{"compound": "the gas-phase protolysis RuOF4 + CH3CH(CH3)OH → RuO(CH3CH(CH3)O)F3 + HF", "method": "r²SCAN-D4//ωB97X-D3(BJ)", "remark": "the same calculation in ωB97M-V missed its lab check on transition metals' reaction enthalpies", "reaction enthalpy ΔHr (298 K) [kJ mol⁻¹]": -58.6}
{"compound": "beta-gallium(III) oxide", "system": "Re on the Ga site, charge +1, spin 3/2, on the Ga site with 6 O at a mean 2.00 Å, about Cs symmetry, nucleus: Ga with 6 O at 1.91 to 2.14 Å, 3.15 Å from the atom with the most spin, mean of 2 alike", "method": "DFT-HSE06", "remark": "the isotropic part lacks core polarization", "Fermi contact term for ⁶⁹Ga [MHz]": 34.6, "axial hyperfine coupling constant b of ⁶⁹Ga (with A∥ = a + 2b) [MHz]": 1.08}
{"compound": "oxidation of the Si-Si bond in the silicon cluster model Si(OH)3-Si(SiH3)3 by H2O2 in aqueous solution", "system": "3 more waters included explicitly, 1 mol dm⁻³ etchant, oxidation proceeds stepwise", "method": "r²SCAN-D4/SMD//B3LYP-D4", "remark": "this method missed its lab check; in ωB97M-V/SMD it lies below a neighboring minimum, so is no barrier from that side", "G(TS1) − G(separated reactants) for Si–O bond formation with H transfer at 25 °C [kJ mol⁻¹]": 59.4}
{"compound": "Zn/W co-substituted wurtzite AlN with cation-site fractions of 12.5% Zn and 4.17% W", "system": "0 GPa, one Al40Zn6W2N48 quasirandom supercell, lowest of the unconstrained ferroelectric switching paths found, 48 formula units", "method": "HSE06 on r²SCAN+rVV10 geometries", "computed band gap (at the transition state) [eV]": 1.88}
{"compound": "Al(CH3)2Cl adsorbed on Al-terminated Al3Ta(110) precovered with 3.6 N(CH3)2 per nm²", "system": "1.4 nm² cell", "method": "RPBE//rev-vdW-DF2", "remark": "the same calculation in rev-vdW-DF2 missed its lab check on clean surfaces", "adsorption energy E_ads (negative = bound) [eV]": 1.10, "change in adsorption energy relative to the clean surface (positive = weaker binding) [eV]": 1.72}
{"compound": "amorphous In-Ga-Zn oxide (In:Ga:Zn = 3:1:1)", "system": "In atom (bonded to 5 O and 1 H; to 6 O without the defect; 2.10 Å from the defect) at an O vacancy holding one H (charge -1; as H on metal; the missing O was bonded to 2 In and 2 Zn; nearest metals Zn at 1.8 Å, Zn at 1.9 Å, In at 2.1 Å, In at 2.6 Å and Zn at 3.7 Å)", "method": "LAK on r²SCAN geometries", "remark": "such values missed their lab check, which had only other elements; a learned potential made the glass; it may ionize in a larger cell; metals trap two of the electrons, and in HSE06 such forms are almost never as stable as charge +1", "QCC C_Q for In-115 [MHz]": -179}
{"compound": "diffusion of the interstitial O in bulk tetragonal WSi2", "method": "DFT-r2SCAN", "remark": "this method missed its lab check", "Em [eV]": 0.95}
{"compound": "bare Ru(10-10)", "system": "recoil ejection of Ru from the surface, kick along the outward normal to the Ru atom, which has 8 Ru-Ru bonds to the surface and is outermost, 0.92 nm² cell at 0 K", "method": "r²SCAN molecular dynamics", "remark": "not checked against measurements; r2SCAN probably overstates the slab's magnetism", "estimated outward kinetic energy of the ejected Ru atom after a recoil of 8.388 eV [eV]": 0.35, "estimated outward kinetic energy of the ejected Ru atom after a recoil of 11.06 eV [eV]": 3.08}